Computed values

Crystal & System & Theory & Remark & Result \\
\hline
freestanding (111)-oriented HfO2 thin film 5 cation layers thick, cut from the ferroelectric orthorhombic Pca2_1 phase & polar axis along c, 4 HF adsorbed on each surface per 45 Å² cell & r2SCAN+rVV10 & not checked against measurements; includes the effect of the field from its faces' net charge & excess energy per surface area (mean of both faces, relative to the crystal and free HF at 0 K) -0.783 J/m²; energy relative to the bulk monoclinic (P21/c) phase and free HF at 0 K -174.8 meV per cation; energy change from the bare film (per HF taken up, negative if favorable) -1.785 eV \\
Si3N4 & PKA on the N sublattice, β-Si3N4, 182-atom supercell, T = 0 K, single 20.6 eV recoil event, site not on a 3-fold axis, coordinated by 3 Si, initial velocity ≈3° from [10-10] and 74° from the vector to a bonded atom, N lying 4.2 Å along and 0.2 Å off the recoil line & r2SCAN molecular dynamics & - & potential energy over the perfect crystal's (at 2.69 fs) 1.41 eV; potential energy over the perfect crystal's (at 3.39 fs) 2.07 eV; potential energy over the perfect crystal's (at 5.54 fs) 4.53 eV; potential energy over the perfect crystal's (at 7.9 fs) 7.74 eV; potential energy over the perfect crystal's (at 11.64 fs) 12.16 eV; potential energy over the perfect crystal's (at 17.71 fs) 14.62 eV \\
wurtzite Al0.67Sc0.33N containing 16.7 at.% boron relative to total cations & zero stress, one Al24Sc16B8N48 special quasirandom structure (SQS) & DFT (PBEsol) & - & static permittivity perpendicular to c (at fixed strain) 11.74; static permittivity along c (at fixed strain) 18.04 \\
pair of neutral P and Ca atoms in vacuum & lowest-energy state found, with respect to the isolated atoms & scalar-relativistic r2SCAN & not checked against measurements & interaction energy (0.45 Å apart) 945.4 eV; interaction energy (0.5 Å apart) 707.6 eV; interaction energy (0.6 Å apart) 428.3 eV; interaction energy (0.7 Å apart) 282.0 eV; interaction energy (0.8 Å apart) 190.5 eV; interaction energy (0.9 Å apart) 125.5 eV \\
wurtzite GaN with Be on 12.5% of the cation sites and Ti on 12.5% of the cation sites & stress-free, one quasi-random Ga36Be6Ti6N48 cell, single domain & r2SCAN+rVV10 & not checked against measurements & elastic constant C11 339 GPa; elastic constant C12 137 GPa; elastic constant C13 111 GPa; elastic constant C33 333 GPa; elastic constant C44 91 GPa \\
clean Si(111)-2×2 with adatoms & band of the antisymmetric deformation of BH3 bonded to Si (2 modes per cell) at the reacting site after the step B2H6(g) → BH3* + BH3(g) (at an adatom and the nearest rest atom (bare Si and bare Si)), simulation cell of 1.5 nm² & rev-vdW-DF2 & not checked against measurements; the product may have lower forms & infrared intensity (per cell, field normal to the surface) 0.0 km/mol \\
pair of neutral Ne and Ru atoms in vacuum & lowest-energy state found, with respect to the isolated atoms & scalar-relativistic r2SCAN & not checked against measurements & interaction energy (0.2 Å apart) 8281.9 eV; interaction energy (0.25 Å apart) 5121.4 eV; interaction energy (0.3 Å apart) 3333.2 eV; interaction energy (0.35 Å apart) 2280.5 eV; interaction energy (0.4 Å apart) 1628.5 eV; interaction energy (0.45 Å apart) 1194.4 eV \\
single-atom Ti adsorbate on the Se face of unsupported Janus 2H WSSe monolayer & - & hybrid DFT (HSE06) & the same atoms are lower as another defect; such sites, shapes and spins missed their lab check & net spin moment (charge +2) 2 μB; distance from the Ti atom to its nearest neighbour, Se (charge +2) 2.53 Å; height of the Ti atom above the sheet's outer atomic plane (charge +2) 1.61 Å; Bader charge of the Ti atom (charge +2) 1.36 e; net spin moment (charge +1) 3 μB; distance from the Ti atom to its nearest neighbour, Se (charge +1) 2.63 Å \\
adsorbate-free Rh(111) & Al atom (in C2H6Al; bonded to 2 C, and to 3 Rh of the surface) of reacted AlHMe2 (split into C2H6Al (on Rh) and H (on Rh)), surface coverage 1.01 nm⁻² & RPBE ΔSCF on r2SCAN+rVV10 geometries & not checked against measurements; other products may be lower & core-level Al 2p3/2 binding-energy shift (relative to Al bonded to H and 2 C in gaseous AlHMe2, after adding the adsorbate-free surface's work function) -2.33 eV \\
vacuum-separated Hf0.5Zr0.5O2 (001) slab containing 7 cation planes and constructed from the tetragonal structure (space group P42/nmc) & indices in the a, b, c = 3.6, 3.6, 5.2 Å setting, Hf/Zr alternating plane by plane, adsorbate-free & r2SCAN+rVV10 & not checked against measurements & surface stress along the cell's 5.06 Å edge (positive if tensile) 1.99 N/m; surface stress perpendicular to the cell's 5.06 Å edge (positive if tensile) 2.09 N/m; magnitude of the shear surface stress along the cell's 5.06 Å edge 0.03 N/m \\
clean NiSi(010) (Pnma setting, b the shortest axis) & surface Si atom (bonded to 4 Ni and Si, and to Cl of the adsorbate; 0.1 Å above the adsorbate-free surface's top heavy atom) beside reacted HCl (split into Cl (on Si) and H (on Si)), surface coverage 0.89 nm⁻² & r2SCAN ΔSCF on r2SCAN+rVV10 geometries & its lab check passed, but had no case like this; the thin slab distorts; the surface is metastable, as it has a lower form; other products may be lower & core-level Si 2p3/2 binding energy (from the Fermi level, calibrated to one measured line) 99.84 eV; core-level Si 2p3/2 binding-energy shift (relative to the substrate's own line) 0.27 eV; initial-state part of the Si 2p3/2 shift (relative to the substrate's own line) 0.18 eV; final-state (screening) part of the Si 2p3/2 shift (relative to the substrate's own line) 0.09 eV \\
the reaction CCHCHC(CH)CHC* + O* → CCHCHC(C)CHC* + OH* on Ru(0001) & - & optB88-vdW//rev-vdW-DF2 & not checked against measurements & reaction energy (each species adsorbed separately) 0.52 eV \\
amorphous TiO2 surface with an OH density of 4.1 nm⁻² & reaction Ru(tmm)(CO)3 → Ru(tmm)(CO)2* + CO (Ru(tmm)(CO)3 = tricarbonyl(trimethylenemethane)ruthenium) at a full inhibitor layer of bis(dimethylamino)dimethylsilane (bound by SiMe2(NMe2)2 + H* → SiC4H12N* + C2H7N; 2.0 per nm²), less one molecule per cell,, supercell area 1.46 nm², p_gas = 10 Pa & transition-state theory on rev-vdW-DF2//r2SCAN+rVV10 & not checked against measurements; one patch of a glass that a learned potential made; with estimated vibrations & log10 of the net rate per site in s⁻¹, ignoring competing reactions (150 °C) -14.2; log10 of the net rate per site in s⁻¹, ignoring competing reactions (250 °C) -11.7; log10 of the net rate per site in s⁻¹, ignoring competing reactions (350 °C) -9.9 \\
bare W(110) & reaction MoCl5 → MoCl5* (between the inhibitors) at a full inhibitor layer of ethanol (bound by EtOH → C2H5O* + ½ H2; 6.7 per nm²), 1.48 nm² cell, gas at 10 Pa & transition-state theory on r2SCAN+rVV10 & not checked against measurements; each molecule is taken to wait as the bound ion; from a constrained structure, not a true saddle; the adsorbed precursor is ionized, so this holds only at about one per cell; the inhibitors move aside, over an unknown barrier; the product can fall back, so it assumes a further step that takes 1 s; the top may be a constrained point on the way into the layer; with estimated vibrations & log10 of the net rate per site in s⁻¹, ignoring competing reactions (250 °C) -5.3; log10 of the net rate per site in s⁻¹, ignoring competing reactions (400 °C) -3.2; log10 of the net rate per site in s⁻¹, ignoring competing reactions (550 °C) -3.6 \\
reaction Co(tmeda)(C2H5)Cl* + H* → Co(tmeda)Cl* + C2H6* on Al/Co-terminated CoAl(110) & tmeda: tetramethylethylenediamine & harmonic transition-state theory on rev-vdW-DF2 & this method missed its lab check on barriers; the program warned about an electronic state & log10 of the forward rate constant in s⁻¹ (200 °C, per site at unit coverages) 0.3; log10 of the forward rate constant in s⁻¹ (300 °C, per site at unit coverages) 2.6; log10 of the forward rate constant in s⁻¹ (400 °C, per site at unit coverages) 4.2; log10 of the backward rate constant in s⁻¹ (300 °C, per site at unit coverages) -4.9 \\
gaseous In(NEtMe)3 & name: tris(ethylmethylamido)indium & ωB97X-D3(BJ) & - & zero-point energy 9.024 eV \\
RP-type layered perovskite Sr2TiO4 & (001) film clamped to the lattice of SrRuO3, space group I4/mmm, the ideal Ruddlesden-Popper cell's axes a ≤ b & r2SCAN+rVV10 & not checked against measurements & lattice constant a 3.910 Å; lattice constant b 3.910 Å; lattice constant c 12.485 Å; volume per formula unit 95.42 Å³; mean bond angle at the anions that join octahedra 180.0 degrees \\
amorphous InGaZnO4 of low density (5.24 g/cm³) & O atom (bonded to 1 Ga and 3 Zn at 1.85 to 2.43 Å), defect-free, quenched sample 3 & r2SCAN with semicore states & such values missed their lab check; a learned potential made the glass & quadrupole coupling C_Q of ¹⁷O 4.12 MHz \\
BuPO3H2 adsorbed on dried amorphous SiO2, with strained, exposed Si and 1.4 free OH per nm² & intact molecule, surface coverage 0.69 nm^-2 & r2SCAN+rVV10 & one small patch, and a learned potential made the glass; the surface is metastable, as it has a lower form; at best metastable, as a reacted form is lower in r2SCAN+rVV10 & net Bader charge on the adsorbate -0.02 e; vacuum level shift on adsorption -0.81 eV \\
homogeneous gas-phase protolytic reaction between Rh(CH2CHCH2)3 and HCl producing Rh(CH2CHCH2)2Cl and CH3CHCH2 & - & PW6B95-D3(BJ)//ωB97X-D3(BJ) & the same calculation in ωB97M-V missed its lab check on transition metals' reaction enthalpies & reaction enthalpy at 298 K -47.2 kJ/mol \\
hydroxylated monoclinic ZrO2(-111), with 4.5 bridging OH per nm² & reaction HfI4 → HfI3* + I*, 1.33 nm² cell, gas at 10 Pa & transition-state theory on ωB97M-V//r2SCAN+rVV10 & r2SCAN+rVV10 missed its lab check on sticking probabilities; includes a rearrangement of the surface; the product can fall back, so it assumes a further step that takes 1 s & log10 of the net rate per site in s⁻¹, ignoring competing reactions (150 °C) 0.5; log10 of the net rate per site in s⁻¹, ignoring competing reactions (250 °C) 0.5; log10 of the net rate per site in s⁻¹, ignoring competing reactions (350 °C) 0.4; log10 of the net rate per site in s⁻¹, ignoring competing reactions (450 °C) 0.4 \\
tetragonal (P42/nmc) HfO2 with Mg on 6.25% of the cation sites and compensating vacancies on 3.12% of the O sites & stress-free, one quasi-random Hf30Mg2O62 cell & DFT (PBEsol) & the same calculation in r2SCAN+rVV10 missed its lab check; the tetragonal cell is distorted, and is tetragonal only on average & mean static permittivity (at fixed strain) 38.9; lowest principal static permittivity (at fixed strain) 20.4; middle principal static permittivity (at fixed strain) 32.7; highest principal static permittivity (at fixed strain) 63.7 \\
gas-phase reaction CH3C(O)CHCO → CH3C(CH)O + CO & - & a collision-limit estimate on ωB97M(2)//PBE0-D3(BJ) with Lindemann falloff & not checked against measurements; a ground state's spin is unsure; the products need a change of spin & log10 of an upper bound on the rate constant in s⁻¹ (300 °C, in 100 Pa of N2) -10.4 \\
tetragonal PbTiO3 & point defect Cr_Pb, μi = μi(pure element) for every species & rev-vdW-DF2 with HSE06 band edges & not checked against measurements & formation energy with Fermi level in mid gap 0.27 eV; most stable charge with Fermi level in mid gap 0.00 e \\
substitutional rhodium on an tungsten site in a-W4N & average over sites & PBEsol on r2SCAN geometries & not checked against measurements; a learned potential made the glass & substitution energy (against bulk Rh and bulk W) -0.29 eV \\
gaseous La(iPr-fmd)⁺ & doublet, rearranged, cation of: (N,N'-diisopropylformamidinato)lanthanum & ωB97X-D3(BJ) & - & shortest La-N distance 2.350 Å \\
sapphire (Al2O3) & point defect Fe_Al, 1×10^20 uncharged defects per cm³, each with 5 unpaired electrons, mean over directions & r2SCAN + T-matrix and Boltzmann transport & this method missed its lab check; leaves out scattering by the defect's spin or reorientation & lattice thermal conductivity at 200 K 61.6 W/(m K); lattice thermal conductivity at 400 K 24.6 W/(m K); lattice thermal conductivity at 600 K 16.1 W/(m K) \\
a-InGaZnO (In:Ga:Zn = 3:1:1) & In atom (with a share of the trapped electrons; neighbours O at 2.19, 2.19, 2.20 and 2.37 Å; nearest metal In at 2.85 Å; 2.05 Å from the defect) at an O vacancy (charge 0; the missing O was bonded to 4 In; nearest metals In at 1.9 Å, In at 2.0 Å, In at 2.6 Å, In at 2.6 Å and In at 3.6 Å) & LAK ΔSCF on r2SCAN geometries & not checked against measurements; a learned potential made the glass & core-level In 3d binding-energy shift (relative to its element's mean in the defect-free film) -0.08 eV \\
interstitial F in the subsurface of Si-terminated CoSi2(111) & most favorable subsurface site in the 2.58–5.16 Å depth range for the most weakly adsorbed atom at a coverage of 10.1 F atoms per nm² (5 per supercell), the rest left on the surface & BEEF-vdW on rescaled rev-vdW-DF2 geometries & the same calculation in rev-vdW-DF2 missed its lab check on pure metals; the thin clean slab is slightly more stable with its upper planes slid & energy relative to F on the surface 3.61 eV \\
otherwise unpassivated GaN(10-10) surface & reaction CH3* → CH2* + H* (decomposition of an adsorbed fragment; the group's H moves to a surface N atom that is three or more bonds from its site, and its C atom bonds to a surface Ga atom that is two bonds from its site) at two bonded surface atoms (Ga-CH3 and N-H), surface supercell of 1.32 nm² & rev-vdW-DF2//r2SCAN+rVV10 & not checked against measurements & reaction energy 0.10 eV \\
Al(CH3)2ClI adsorbed on the (110) facet of Al3Ti with Al as the terminating layer & - & rev-vdW-DF2 & - & net Bader charge on the adsorbate -0.85 e; work function change on adsorption (one adsorbate per 1.4 nm²) 0.22 eV; highest harmonic wavenumber of the adsorbate 3016 cm-1 \\
clean TiN(100) & intact adsorbed EtSH, surface coverage 0.86 nm⁻² & r2SCAN on r2SCAN+rVV10 geometries & - & work function with the adsorbate 2.29 eV \\